When OH* → H* + O* on Al-terminated γ-TiAl(110) is calculated with harmonic transition-state theory on rev-vdW-DF2 (remark: this method missed its lab check on barriers), the 200 °C forward rate constant, log10(k/s⁻¹) is 9.0, the 300 °C forward rate constant, log10(k/s⁻¹) is 9.6, the 400 °C forward rate constant, log10(k/s⁻¹) is 10.1 and the log10 of the site-normalized backward rate constant in s⁻¹ at unit coverages, 300 °C is -2.9.
We ran harmonic transition-state theory on rev-vdW-DF2 on the Langmuir–Hinshelwood step Zn(C$_2$H$_5$)$_2$* + MoO$_2$Br$_2$* → Zn(C$_2$H$_5$)$_2$Br* + MoO$_2$Br* on Mo(110) (remark: this method missed its lab check on barriers; no saddle, and the path may rise further; a reactant or product has no intact minimum) and found that its log10 of the forward rate coefficient in s⁻¹ per surface site at 200 °C, for unit coverages of the reactants is 3.7, its log10 of the forward rate coefficient in s⁻¹ per surface site at 300 °C, for unit coverages of the reactants is 5.1 and its log10 of the forward rate coefficient in s⁻¹ per surface site at 400 °C, for unit coverages of the reactants is 6.1.
When the reaction PhEt* → cyclo[C(CHCH3)CHCHCHCHCH]* + H* on Ru(10-11) (PhEt: ethylbenzene) is calculated with harmonic transition-state theory on optB88-vdW//rev-vdW-DF2 (remark: the same calculation in rev-vdW-DF2 missed its lab check on barriers), the 200 °C forward rate constant, log10(k/s⁻¹) is 12.0, the 300 °C forward rate constant, log10(k/s⁻¹) is 12.2, the 400 °C forward rate constant, log10(k/s⁻¹) is 12.4, the log10 of the site-normalized backward rate constant in s⁻¹ at unit coverages, 300 °C is 6.0 and the log10 of the reactive sticking coefficient at 300 °C is 0.0.
When the reaction Al(CH3CH(CH2)CH3)(Cp)* → Al(CH3CH(CH2)CH3)* + (Cp)* on Al-terminated θ-CuAl2(001) is calculated with harmonic transition-state theory on rev-vdW-DF2 (remark: this method missed its lab check on barriers; a bond is so stretched that an adsorbate may be little more than its pieces; the path may not begin at the reactant's pose; no saddle was found on the path), the 200 °C forward rate constant, log10(k/s⁻¹) is 13.0, the 300 °C forward rate constant, log10(k/s⁻¹) is 13.1 and the 400 °C forward rate constant, log10(k/s⁻¹) is 13.1.
When the reaction Ni(CH3C(O)CC(CH3)O)(acac)* → Ni(acac)* + CH3C(O)CC(CH3)O* on Al/Ni-terminated NiAl(110) (acac: acetylacetonate) is calculated with harmonic transition-state theory on rev-vdW-DF2 (remark: this method missed its lab check on barriers; no saddle was found on the path), the 200 °C forward rate constant, log10(k/s⁻¹) is 10.2, the 300 °C forward rate constant, log10(k/s⁻¹) is 10.8, the 400 °C forward rate constant, log10(k/s⁻¹) is 11.2 and the log10 of the site-normalized backward rate constant in s⁻¹ at unit coverages, 300 °C is 11.9.
When the ScI$_3$ + H → ScI$_2$ + HI reaction with all species adsorbed on Al/Sc-terminated Al$_3$Sc(111) is calculated with harmonic transition-state theory on rev-vdW-DF2 (remark: this method missed its lab check on barriers; no saddle, and the path may rise further), the log10 of the forward rate coefficient in s⁻¹ per surface site at 200 °C, for unit coverages of the reactants is -12.3, the log10 of the forward rate coefficient in s⁻¹ per surface site at 300 °C, for unit coverages of the reactants is -7.6 and the log10 of the forward rate coefficient in s⁻¹ per surface site at 400 °C, for unit coverages of the reactants is -4.3.
When CH$_3$C* → CH$_2$C* + H* on Si-terminated HfSi(210) (b < c < a) is calculated with harmonic transition-state theory on rev-vdW-DF2 (remark: this method missed its lab check on barriers), the 200 °C forward rate constant, log10(k/s⁻¹) is 7.9, the 300 °C forward rate constant, log10(k/s⁻¹) is 8.7, the 400 °C forward rate constant, log10(k/s⁻¹) is 9.3 and the log10 of the site-normalized backward rate constant in s⁻¹ at unit coverages, 300 °C is 9.7.
We ran harmonic transition-state theory on rev-vdW-DF2 on the CH$_3$C(a) → CH$_2$C(a) + H(a) step on the C49-TiSi$_2$(021) slab terminated by Si (bulk cell with a < c < b) (remark: this method missed its lab check on barriers) and found that its 200 °C forward rate constant, log10(k/s⁻¹) is 2.1, its 300 °C forward rate constant, log10(k/s⁻¹) is 3.8, its 400 °C forward rate constant, log10(k/s⁻¹) is 5.0 and its log10 of the site-normalized backward rate constant in s⁻¹ at unit coverages, 300 °C is 6.7.
When IrO* dissociation to Ir* and O* on the Ir(111) surface is calculated with harmonic transition-state theory on rev-vdW-DF2 (remark: this method missed its lab check on barriers; a much lower path may exist), the 200 °C forward rate constant, log10(k/s⁻¹) is -5.9, the 300 °C forward rate constant, log10(k/s⁻¹) is -2.7, the 400 °C forward rate constant, log10(k/s⁻¹) is -0.4 and the log10 of the site-normalized backward rate constant in s⁻¹ at unit coverages, 300 °C is 6.7.
When the reaction CH3C(CH)O* → CH3C(C)O* + H* on Rh(111) is calculated with harmonic transition-state theory on rev-vdW-DF2 (remark: this method missed its lab check on barriers), the 200 °C forward rate constant, log10(k/s⁻¹) is 8.3, the 300 °C forward rate constant, log10(k/s⁻¹) is 9.1, the 400 °C forward rate constant, log10(k/s⁻¹) is 9.7 and the log10 of the site-normalized backward rate constant in s⁻¹ at unit coverages, 300 °C is 8.3.
When the dissociation of cyclo[C(CH$_2$CH$_3$)(SiH)CHCHCHCH]* into cyclo[C(CH$_2$CH$_3$)(Si)CHCHCHCH]* and H* on the Si-terminated IrSi(011) surface (axes b < a < c) is calculated with harmonic transition-state theory on optB88-vdW//rev-vdW-DF2 (remark: the same calculation in rev-vdW-DF2 missed its lab check on barriers), the 200 °C forward rate constant, log10(k/s⁻¹) is 11.1, the 300 °C forward rate constant, log10(k/s⁻¹) is 11.5, the 400 °C forward rate constant, log10(k/s⁻¹) is 11.8 and the log10 of the site-normalized backward rate constant in s⁻¹ at unit coverages, 300 °C is 12.2.
We ran harmonic transition-state theory on rev-vdW-DF2 on the reaction MoOBr2* → MoBr2* + O* on Si-terminated Mo3Si(110) (remark: this method missed its lab check on barriers) and found that its 200 °C forward rate constant, log10(k/s⁻¹) is 6.1, its 300 °C forward rate constant, log10(k/s⁻¹) is 7.2, its 400 °C forward rate constant, log10(k/s⁻¹) is 7.9 and its log10 of the site-normalized backward rate constant in s⁻¹ at unit coverages, 300 °C is 8.3.
When CH$_3$CH(CH$_3$)OH* → CH$_3$C(CH$_3$)OH* + H* on W(110) is calculated with harmonic transition-state theory on rev-vdW-DF2 (remark: this method missed its lab check on barriers), the 200 °C forward rate constant, log10(k/s⁻¹) is 4.7, the 300 °C forward rate constant, log10(k/s⁻¹) is 6.0, the 400 °C forward rate constant, log10(k/s⁻¹) is 7.0, the log10 of the site-normalized backward rate constant in s⁻¹ at unit coverages, 300 °C is 3.1 and the log10 of the reactive sticking coefficient at 300 °C is -1.8.
We ran harmonic transition-state theory on r²SCAN+rVV10//rev-vdW-DF2 on the reaction SiCl2N(C(CH3)(NCH3))(CH3)* → SiClN(C(CH3)(NCH3))(CH3)* + Cl* on Ni/Si-terminated NiSi(111) (remark: the same calculation in rev-vdW-DF2 missed its lab check on barriers) and found that its 200 °C forward rate constant, log10(k/s⁻¹) is 7.8, its 300 °C forward rate constant, log10(k/s⁻¹) is 9.0, its 400 °C forward rate constant, log10(k/s⁻¹) is 9.8 and its log10 of the site-normalized backward rate constant in s⁻¹ at unit coverages, 300 °C is 5.9.
We ran harmonic transition-state theory on rev-vdW-DF2 on Al(CH$_2$CHCH$_2$)(CH$_3$)$_2$* dissociation into Al(CH$_3$)$_2$* and CH$_2$CHCH$_2$* on the Al/Co-terminated CoAl(110) surface (remark: this method missed its lab check on barriers; a bond is so stretched that an adsorbate may be little more than its pieces; only an estimate, as no saddle converged) and found that its 200 °C forward rate constant, log10(k/s⁻¹) is 12.4, its 300 °C forward rate constant, log10(k/s⁻¹) is 12.6 and its 400 °C forward rate constant, log10(k/s⁻¹) is 12.7.
We ran harmonic transition-state theory on rev-vdW-DF2 on the elementary step *CuO(Me-amd) → *CuO + *Me-amd on Cu(111) (Me-amd: N,N'-dimethylacetamidinate) (remark: this method missed its lab check on barriers) and found that its 200 °C forward rate constant, log10(k/s⁻¹) is 4.4, its 300 °C forward rate constant, log10(k/s⁻¹) is 5.9, its 400 °C forward rate constant, log10(k/s⁻¹) is 6.9 and its log10 of the site-normalized backward rate constant in s⁻¹ at unit coverages, 300 °C is 11.5.
We ran harmonic transition-state theory on rev-vdW-DF2 on the reaction COH* → OH* + C* on Ni(111) (remark: this method missed its lab check on barriers) and found that its 200 °C forward rate constant, log10(k/s⁻¹) is -6.2, its 300 °C forward rate constant, log10(k/s⁻¹) is -2.9, its 400 °C forward rate constant, log10(k/s⁻¹) is -0.6 and its log10 of the site-normalized backward rate constant in s⁻¹ at unit coverages, 300 °C is 1.2.
When the reaction MoH* + H* → Mo* + H$_2$* on Si-terminated Mo$_5$Si$_3$(110) is calculated with harmonic transition-state theory on RPBE//rev-vdW-DF2 (remark: only an estimate, as no saddle converged), the log10 of the forward rate coefficient in s⁻¹ per surface site at 200 °C, for unit coverages of the reactants is 3.2, the log10 of the forward rate coefficient in s⁻¹ per surface site at 300 °C, for unit coverages of the reactants is 5.0, the log10 of the forward rate coefficient in s⁻¹ per surface site at 400 °C, for unit coverages of the reactants is 6.2 and the log10 of the site-normalized backward rate constant in s⁻¹ at unit coverages, 300 °C is 9.4.
We ran harmonic transition-state theory on optB88-vdW//rev-vdW-DF2 on the reaction C2H5* → CH3CH* + H* on Sc/Si-terminated ScSi(010) (axes c < a < b) (remark: the same calculation in rev-vdW-DF2 missed its lab check on barriers) and found that its 200 °C forward rate constant, log10(k/s⁻¹) is -2.5, its 300 °C forward rate constant, log10(k/s⁻¹) is 0.2, its 400 °C forward rate constant, log10(k/s⁻¹) is 2.2 and its log10 of the site-normalized backward rate constant in s⁻¹ at unit coverages, 300 °C is 5.9.
We ran harmonic transition-state theory on r²SCAN+rVV10//rev-vdW-DF2 on the dissociation of cyclo[CH(SiCl$_3$)CHCHCHCH]* into cyclo[CH(SiCl$_2$)CHCHCHCH]* and Cl* on the Si-terminated (011) surface of MnP-type RhSi (axes b < a < c) (remark: the same calculation in rev-vdW-DF2 missed its lab check on barriers) and found that its 200 °C forward rate constant, log10(k/s⁻¹) is -1.9, its 300 °C forward rate constant, log10(k/s⁻¹) is 0.8, its 400 °C forward rate constant, log10(k/s⁻¹) is 2.8, its log10 of the site-normalized backward rate constant in s⁻¹ at unit coverages, 300 °C is -14.3 and its log10 of the reactive sticking coefficient at 300 °C is -1.8.
We ran harmonic transition-state theory on r²SCAN+rVV10//rev-vdW-DF2 on Mo(NH$_3$)(CO)$_4$* → Mo(NH$_3$)(CO)$_3$* + CO* on the Mo/N-terminated β-Mo$_2$N(001) surface (remark: the same calculation in rev-vdW-DF2 missed its lab check on barriers; only an estimate, as no saddle converged) and found that its 200 °C forward rate constant, log10(k/s⁻¹) is 7.7, its 300 °C forward rate constant, log10(k/s⁻¹) is 8.5, its 400 °C forward rate constant, log10(k/s⁻¹) is 9.0 and its log10 of the site-normalized backward rate constant in s⁻¹ at unit coverages, 300 °C is 6.7.
When CH$_3$NCH* → CH$_3$N* + CH* on Co(0001) is calculated with harmonic transition-state theory on rev-vdW-DF2 (remark: this method missed its lab check on barriers; the barrier may be too low, as DFT didn't follow the whole path), the 200 °C forward rate constant, log10(k/s⁻¹) is 4.0, the 300 °C forward rate constant, log10(k/s⁻¹) is 5.6, the 400 °C forward rate constant, log10(k/s⁻¹) is 6.7 and the log10 of the site-normalized backward rate constant in s⁻¹ at unit coverages, 300 °C is 1.4.
We ran harmonic transition-state theory on optB88-vdW//rev-vdW-DF2 on the reaction SiF* → F* + Si* on Si-terminated TaSi2(10-12) (remark: the same calculation in rev-vdW-DF2 missed its lab check on barriers; the surface itself rearranges; the barrier may be too low, as DFT didn't follow the whole path; a much lower path may exist) and found that its 200 °C forward rate constant, log10(k/s⁻¹) is 1.3, its 300 °C forward rate constant, log10(k/s⁻¹) is 3.3, its 400 °C forward rate constant, log10(k/s⁻¹) is 4.8 and its log10 of the site-normalized backward rate constant in s⁻¹ at unit coverages, 300 °C is 4.3.
We ran harmonic transition-state theory on r²SCAN+rVV10//rev-vdW-DF2 on Ti(HF)NF* dissociation into TiNF* and HF* on the N/Ti-terminated TiN(100) surface (remark: the same calculation in rev-vdW-DF2 missed its lab check on barriers; freeing the products takes more than this barrier; a reactant or product has no intact minimum) and found that its 200 °C forward rate constant, log10(k/s⁻¹) is 8.6, its 300 °C forward rate constant, log10(k/s⁻¹) is 9.3 and its 400 °C forward rate constant, log10(k/s⁻¹) is 9.8.
When the dissociation of adsorbed CH$_3$NH$_2$ into adsorbed CH$_3$NH and H on the Co/Si-terminated CoSi(100) surface is calculated with harmonic transition-state theory on RPBE//rev-vdW-DF2, the 200 °C forward rate constant, log10(k/s⁻¹) is 0.4, the 300 °C forward rate constant, log10(k/s⁻¹) is 2.5, the 400 °C forward rate constant, log10(k/s⁻¹) is 4.1, the log10 of the site-normalized backward rate constant in s⁻¹ at unit coverages, 300 °C is 3.4 and the log10 of the reactive sticking coefficient at 300 °C is -7.8.
When the dissociation of cyclo[CCH$_2$CCHCHCHCHCH]* into cyclo[CCCH$_2$CCHCHCHCH]* and H* on the Si-terminated PtSi(011) surface (axes b < a < c) is calculated with harmonic transition-state theory on optB88-vdW//rev-vdW-DF2 (remark: the same calculation in rev-vdW-DF2 missed its lab check on barriers), the 200 °C forward rate constant, log10(k/s⁻¹) is 1.0, the 300 °C forward rate constant, log10(k/s⁻¹) is 3.1, the 400 °C forward rate constant, log10(k/s⁻¹) is 4.6 and the log10 of the site-normalized backward rate constant in s⁻¹ at unit coverages, 300 °C is 6.8.
We ran harmonic transition-state theory on r²SCAN+rVV10//rev-vdW-DF2 on NH$_2$N* → NH$_2$* + N* on the Hf/N-terminated HfN(100) surface (remark: the same calculation in rev-vdW-DF2 missed its lab check on barriers; the program warned about an electronic state) and found that its 200 °C forward rate constant, log10(k/s⁻¹) is 5.4, its 300 °C forward rate constant, log10(k/s⁻¹) is 6.8, its 400 °C forward rate constant, log10(k/s⁻¹) is 7.8 and its log10 of the site-normalized backward rate constant in s⁻¹ at unit coverages, 300 °C is -4.8.
We ran harmonic transition-state theory on r²SCAN+rVV10//rev-vdW-DF2 on AlH(CH$_3$)$_2$Cl* → AlH(CH$_3$)Cl* + CH$_3$* on Al-terminated RuAl(100) (remark: the same calculation in rev-vdW-DF2 missed its lab check on barriers; a lower path, on which other bonds change too, may exist) and found that its 200 °C forward rate constant, log10(k/s⁻¹) is -2.7, its 300 °C forward rate constant, log10(k/s⁻¹) is 0.3, its 400 °C forward rate constant, log10(k/s⁻¹) is 2.4 and its log10 of the site-normalized backward rate constant in s⁻¹ at unit coverages, 300 °C is 0.1.
We ran harmonic transition-state theory on r²SCAN+rVV10//rev-vdW-DF2 on the dissociation of adsorbed AlH$_2$Cl into adsorbed AlH$_2$ and Cl on the Al/Rh-terminated RhAl(110) surface (remark: the same calculation in rev-vdW-DF2 missed its lab check on barriers) and found that its 200 °C forward rate constant, log10(k/s⁻¹) is 4.2, its 300 °C forward rate constant, log10(k/s⁻¹) is 5.5, its 400 °C forward rate constant, log10(k/s⁻¹) is 6.5, its log10 of the site-normalized backward rate constant in s⁻¹ at unit coverages, 300 °C is 11.7 and its log10 of the reactive sticking coefficient at 300 °C is 0.0.